- Ca2BiScO6 (space group #14), (100)-oriented surface: r²SCAN specific surface energy 1.21 J/m²
- Mg4TeSe2S (space group P-4m2), (100) surface: r²SCAN specific surface energy 0.50 J/m²